Si₂Ge≡Ge• centre near the SiO2/relaxed Si0.5Ge0.5(001) interface, 0.5 Å into the Si0.5Ge0.5 from interface 2, total charge 0, reaction: Ge• + HF → Ge-F + H by r2SCAN+rVV10 (remark: one path at one site in one model; not checked against measurements) -> energy of the separated products relative to the separated reactants 0.96 eV